Computed values

Compound; Symmetry; Functional; Result
Ca4Mg3In2; P-3m1; r2SCAN; "first-neighbor distance r(Mg–In) 3.05 angstrom; first-neighbor distance r(Ca–In) 3.20 angstrom; first-neighbor distance r(Ca–Mg) 3.36 angstrom"
Sc4GaC2As; P-6m2; r2SCAN; "real part of the dielectric constant at a wavelength of 633 nm -1.4; Im(ε) at 633 nm 14"
Cs4Hg3Br10; I4/mmm; HSE06; calculated VBM–CBM gap 0.14 eV
C13H14AgClN2O4S2; P-1; r2SCAN+rVV10; "hole effective mass at 11 degrees from the crystallographic a direction 4.7 m₀; valence-band hole effective mass at an angle of 15° to the reciprocal axis c* 15 m₀"
CsPu3F10; Cm; r2SCAN; "first-neighbor distance r(Pu–F) 2.29 angstrom; first-neighbor distance r(Cs–F) 2.94 angstrom"
Pd8Ga2S; C2/m; r2SCAN; "lightness (L*) 77; CIELAB a* 0.00; b* (CIELAB color) 3; C* 3"
Y2ScRu2; Immm; r2SCAN; "unscreened Drude ħω_p 3.54 eV; lowest principal unscreened plasma frequency 3.24 eV; first (lowest) plasmon energy 9.70 eV; solar absorptance of an opaque sample 43 %; visible transmittance T_vis at a film thickness of 10 nm 20 %; width of the hyperbolic region 0.00 eV"
Mg3Rh2Ag; Cmmm; r2SCAN; "unscreened Drude ħω_p 4.84 eV; lowest principal unscreened plasma frequency 4.14 eV; first (lowest) plasmon energy 13.92 eV; plasmonic figure of merit −ε′/ε″ at 633 nm 0.50; solar absorptance of an opaque sample 37 %; visible transmittance T_vis at a film thickness of 10 nm 30 %"